First-principles data

Formula; Symmetry; System; Theory; Calculated electronic band gap [eV]; experiment
MgCd2HgTe4; Cm; -; DFT-LDA; 0.44; -
beta-trisilicon tetranitride; -; -; DFT (PBE); 4.21; Si3N4 (amorphous): band gap 5.0 eV (approximate value)
orthorhombic HfNbTi2O8; #47; at 8 GPa; AM05; 0.00; -
D022 niobium trialuminide; -; at 6 GPa; DFT (PBEsol); 0.00; NbAl3 (tI8 (Al3Ti type), I4/mmm) at ambient pressure: band gap 0 eV (a metal, no gap)
calcite-type strontium carbonate; -; -; HSE06@PBE; 6.58; -
GaAlN2; P3m1; -0.5% biaxial strain in the (0001) plane; PW91; 2.90; -
cuprite (red copper oxide); -; -; GW (G0W0@PBEsol); 1.27; band gap 2.2 eV (cuprite)
cubic TiNbRu2; #225; at 5 GPa; DFT (PBEsol); 0.00; -